Simulation summary

At the r2SCAN+rVV10 level, the etch step (*O)SiF3 + H(g) → *O• + SiHF3(g) (H• breaking the last Si-O back bond, from the Si side; once the site has reacted with 1 HF) on hydroxylated (0001) surface of α-quartz SiO2 with 9.7 geminal Si-OH groups per nm² (lateral cell size: 1.44 nm²) (remark: so low a frequency is only rough) shows a transition-state imaginary frequency ν‡ (lower limit) of 105 cm^-1.